- (111) C15 Ir2Gd surface, top layer Ir, then Gd and, on the other side, top layer Gd, then 3 Ir: r²SCAN averaged surface energy E_surf 2.10 J/m^2, average of the principal surface stresses (mean of both faces, tension positive) 3.4 N/m
- (001) ZnAg2GeTe4 surface (space group I-4), top layer a half layer of AgZn, then 2 Te: r²SCAN+rVV10 averaged surface energy E_surf 0.62 J/m^2, average of the principal surface stresses (mean of both faces, tension positive) 0.2 N/m
- (11-1) Zn2Si2As3P surface (space group C2), top layer ZnAs, then SiAs and, on the other side, top layer ZnSiAsP, then SiAs: r²SCAN averaged surface energy E_surf 0.82 J/m^2, bulk CBM minus lowest unoccupied surface-state energy 0.72 eV, average of the principal surface stresses (mean of both faces, tension positive) 0.8 N/m
- (112) Ga2Fe3Mn3 surface (space group Pmmm), top layer Ga2Fe3Mn3, then Ga2Fe3Mn3: r²SCAN averaged surface energy E_surf 1.74 J/m^2, average of the principal surface stresses (mean of both faces, tension positive) 1.2 N/m
- (0001) AlTa4GeC2 surface (space group P-6m2), top layer Ge, then Ta and, on the other side, top layer Ta, then C, Ta and Al: r²SCAN averaged surface energy E_surf 2.16 J/m^2, average of the principal surface stresses (mean of both faces, tension positive) 6.0 N/m
- (111) AuRhLa2 surface (space group Amm2), top layer Au, then La and, on the other side, top layer Rh, then La: r²SCAN averaged surface energy E_surf 0.77 J/m^2, average of the principal surface stresses (mean of both faces, tension positive) 0.9 N/m
- (110) Ta5Sr5O17 surface (space group Pnnm), top layer O, then O, O (out of SrO), O, Ta2O2 and 2 Sr and, on the other side, top layer O, then O, O, Sr (out of SrO), O, Sr, TaO, TaO2 and SrO: r²SCAN averaged surface energy E_surf 1.46 J/m^2, average of the principal surface stresses (mean of both faces, tension positive) 1.2 N/m
- kilchoanite (Ca3Si2O7), (100) slab, top layer a half layer of Ca, then O: r²SCAN averaged surface energy E_surf 1.16 J/m^2, occupied surface-state level above the bulk VBM 0.67 eV, bulk CBM minus lowest unoccupied surface-state energy 0.45 eV, average of the principal surface stresses (mean of both faces, tension positive) 1.9 N/m
- (100) InCa4Ge4 surface (space group C2/c), top layer In, then Ca and, on the other side, top layer Ca, then Ge: r²SCAN averaged surface energy E_surf 0.81 J/m^2, average of the principal surface stresses (mean of both faces, tension positive) 0.9 N/m
- (0001) AgPdBa6 surface (space group P-31c), top layer Ag, then 3 Ba and, on the other side, top layer 3 Ba, then Pd: r²SCAN averaged surface energy E_surf 0.36 J/m^2, average of the principal surface stresses (mean of both faces, tension positive) -0.1 N/m
- (111) Al18W2Mg3 surface (space group Fd-3m), top layer 3 Al, then 3 Al and Mg and, on the other side, top layer 6 Al, then 3 Al: r²SCAN averaged surface energy E_surf 1.11 J/m^2, average of the principal surface stresses (mean of both faces, tension positive) 1.8 N/m
- (10-11) Ti5C4O surface (space group R-3m), top layer Ti, then C, Ti, Ti, C and C and, on the other side, top layer Ti, then C, Ti, O and C: r²SCAN averaged surface energy E_surf 3.00 J/m^2, average of the principal surface stresses (mean of both faces, tension positive) 1.0 N/m
- VRh3 (space group Pm-3m), (110) surface, ending in VRh over 2 Rh and, on the other side, ending in 2 Rh over VRh: r²SCAN averaged surface energy E_surf 2.75 J/m^2, average of the principal surface stresses (mean of both faces, tension positive) 2.0 N/m
- (001) Au3PdLa4 surface (space group Pmm2), top layer La, then Au and Pd and, on the other side, top layer La, then Au and Au: r²SCAN averaged surface energy E_surf 0.75 J/m^2, average of the principal surface stresses (mean of both faces, tension positive) 0.9 N/m
- (01-12) Al7Au3Nd surface (space group R-3c), top layer a half layer of Al, then Au and, on the other side, top layer a half layer of Al, then Al and AuAl: r²SCAN averaged surface energy E_surf 1.42 J/m^2, average of the principal surface stresses (mean of both faces, tension positive) 0.9 N/m
- (100) B2 CdPr surface, top layer Pr, then Cd and, on the other side, top layer Cd, then Pr: r²SCAN averaged surface energy E_surf 1.03 J/m^2, average of the principal surface stresses (mean of both faces, tension positive) 0.9 N/m
- (10-11) Al3RhNb2 surface (space group P63/mmc), top layer Rh, then 2 Al and, on the other side, top layer 2 Al, then Nb: r²SCAN averaged surface energy E_surf 2.39 J/m^2, average of the principal surface stresses (mean of both faces, tension positive) 2.5 N/m
- (110) GaCu6O8 surface (space group Fm-3m), top layer a half layer of O, then a half layer of Cu, a half layer of O and Cu2GaO4: r²SCAN averaged surface energy E_surf 0.96 J/m^2, average of the principal surface stresses (mean of both faces, tension positive) 1.8 N/m
- (010) Al2BaO4 surface (space group P212121), top layer Ba2O2, then 2 Al and, on the other side, top layer 2 Al, then 2 O, pattern: 2 of 2 that end so: r²SCAN averaged surface energy E_surf 1.22 J/m^2, occupied surface-state level above the bulk VBM 0.88 eV, average of the principal surface stresses (mean of both faces, tension positive) -0.1 N/m
- W6Fe6C (space group Fd-3m), (100) surface, ending in 2 Fe over 2 Fe and W and, on the other side, ending in 2 Fe over W: r²SCAN averaged surface energy E_surf 2.84 J/m^2, average of the principal surface stresses (mean of both faces, tension positive) 3.7 N/m
- (100) ScBaO3 surface (space group Pm-3m), top layer ScO2, then BaO and, on the other side, top layer BaO, then ScO2: r²SCAN averaged surface energy E_surf 0.92 J/m^2, average of the principal surface stresses (mean of both faces, tension positive) 1.4 N/m
- CaPd2P2 (space group I4/mmm), (101) surface, ending in Ca over Pd and, on the other side, ending in Pd over P: r²SCAN averaged surface energy E_surf 1.05 J/m^2, average of the principal surface stresses (mean of both faces, tension positive) 0.9 N/m
- (001) Ga3Co2Ca surface (space group Cmcm), top layer CaGa3, then 2 Co and, on the other side, top layer 2 Co, then CaGa3: r²SCAN averaged surface energy E_surf 1.52 J/m^2, average of the principal surface stresses (mean of both faces, tension positive) 0.8 N/m
- (101) NiCo3La2P4 surface (space group P-4m2), top layer 2 La, then NiP and, on the other side, top layer CoP, then Co: r²SCAN averaged surface energy E_surf 1.54 J/m^2, average of the principal surface stresses (mean of both faces, tension positive) 1.6 N/m